CuNiLuLa (#38) was studied in r²SCAN, where its ΔH$_f$ equals -0.3 eV/atom.